PET-MAD-S 1.6 (machine-learned potential) gives Ti2TaCu3 [P3m1] a frequency of the lowest Γ-point optical mode (negative values denote imaginary frequencies) of -28.91 cm⁻¹.
PBE+D3(BJ) gives WMoS₂Se₂ [P-6m2, No. 187] (biaxially strained by -3% in the (0001) plane) a frequency of the lowest Γ-point optical mode (negative values denote imaginary frequencies) of 35.07 cm⁻¹.
GGA-PBE gives a two-dimensional (2D) nanosheet of SnO₂ a frequency of the lowest Γ-point optical mode (negative values denote imaginary frequencies) of 382.6 cm⁻¹.
PET-OMat-S (machine-learned potential) gives HfWO2 [P-6] a frequency of the lowest Γ-point optical mode (negative values denote imaginary frequencies) of -150.5 cm⁻¹.